DFT results

AgP2BiSe6 (space group R-3) by rev-vdW-DF2 → average electron effective mass 0.20 m0
Mo1 Ta1 W5 (space group No. 42) by MACE-MPA-0 (machine-learned potential) → ΔH$_{f}$ -0.03 eV atom⁻¹
Cd2 Hg1 S2 Te1 (010) surface (space group No. 44), 12.9 Å thick layer by optB86b-vdW (remark: doubtful: it includes the strain energy of another functional's geometry) → γ$_{surf}$ 0.51 J/m2
tetragonal BiOCl (space group P4/nmm), neutral O vacancy, 24-atom cell, from the pure elements by DFT (LDA) → formation enthalpy 4.24 eV